* CuAm2(SO4)2(TeO3)2 (P-1): r2SCAN shifted to the HSE06 gap direct absorption onset at α = 10 μm⁻¹ 6.38 eV
* CsRbGeBr4 (I4mm): r2SCAN+rVV10 shifted to the HSE06 gap direct absorption onset at α = 10 μm⁻¹ 2.08 eV
* YO(NO3) (Aem2): r2SCAN+rVV10 shifted to the HSE06 gap direct absorption onset at α = 10 μm⁻¹ 6.23 eV
* Li3Ni2(CO3)4 (P1, triclinic): r2SCAN+U shifted to the HSE06 gap direct absorption onset at α = 10 μm⁻¹ 2.79 eV
* RbLiZrSe3 (P21/m, monoclinic): r2SCAN+rVV10 shifted to the HSE06 gap direct absorption onset at α = 10 μm⁻¹ 2.90 eV, 589 nm absorption coefficient due to k-conserving transitions 3.6 per μm
* TlNp2Br6 (C2/m, monoclinic): r2SCAN+rVV10 shifted to the HSE06 gap direct absorption onset at α = 10 μm⁻¹ 3.00 eV
* Rb2SnBr2Cl2 (I4/mmm, tetragonal): r2SCAN+rVV10 shifted to the HSE06 gap direct absorption onset at α = 10 μm⁻¹ 2.49 eV
* C10H10Br2Cl4CuN2 (C2/c, monoclinic): r2SCAN+rVV10 shifted to the HSE06 gap direct absorption onset at α = 10 μm⁻¹ 4.91 eV
* Zn2V4O9 (P-1, triclinic): r2SCAN+U shifted to the HSE06 gap direct absorption onset at α = 10 μm⁻¹ 0.97 eV
* NaNbTe2 (P63/mmc, hexagonal): r2SCAN+rVV10 shifted to the HSE06 gap direct absorption onset at α = 10 μm⁻¹ 1.51 eV
* vanadium monotelluride (P4/nmm, tetragonal): r2SCAN+rVV10 shifted to the HSE06 gap direct absorption onset at α = 10 μm⁻¹ 1.78 eV, 589 nm absorption coefficient due to k-conserving transitions 39 per μm, ideal solar conversion efficiency of a 0.5 micron thick PV cell without phonon-assisted absorption 16.1 %
* NaTl2F3 (Immm, orthorhombic): r2SCAN+rVV10 shifted to the HSE06 gap direct absorption onset at α = 10 μm⁻¹ 3.29 eV
* Sr2AlTiS5 (Cmc21): r2SCAN shifted to the HSE06 gap direct absorption onset at α = 10 μm⁻¹ 4.38 eV
* K2MnNp2Se6 (C2/m, monoclinic): r2SCAN+rVV10 shifted to the HSE06 gap direct absorption onset at α = 10 μm⁻¹ 2.28 eV
* Rb2FeIF6 (I4/mmm, tetragonal): r2SCAN+U shifted to the HSE06 gap direct absorption onset at α = 10 μm⁻¹ 5.24 eV
* Cs2BaCo2O6 (C2/m, monoclinic): r2SCAN+U shifted to the HSE06 gap direct absorption onset at α = 10 μm⁻¹ 3.93 eV